Q: What does r2SCAN+U give for NaPb2MoF8 (space group P2/m)?
A: The electron effective mass at 24° from [10−1] is 0.63 mₑ, the electron effective mass at 9° from [101] is 1.1 mₑ and the electron effective mass along the b axis is 1.5 mₑ.

Task: estimate the r2SCAN+rVV10 result for trigonal GeI6ScTl (space group P312, trigonal).
Answer: me* (∥ ab) 6.7 mₑ and electron effective mass along c 3.2 mₑ

Q: What does r2SCAN+rVV10 give for rhombohedral Br6IrLiNa2 (space group R3, rhombohedral)?
A: The me* (∥ ab) is 4.4 mₑ and the electron effective mass along c is 2.9 mₑ.

Q: What does r2SCAN+U+rVV10 give for CsMnIn2Cl5 (space group I4/mcm)?
A: The me* (∥ ab) is 0.63 mₑ and the electron effective mass along c is 1.5 mₑ.